First-principles data

SnNb3Ti4 (space group #123) by r2SCAN (remark: With all its spins parallel, the crystal lies 31 meV per spin above this order in r2SCAN, which is far less than in the model. So its spins don't follow the model, and none of these values can be relied on) => Néel temperature 678 K, mean-field transition temperature T_MF 815 K, Curie-Weiss temperature θ_CW -332 K, width of the magnon spectrum 418 meV, fastest spin-wave speed 120 km s⁻¹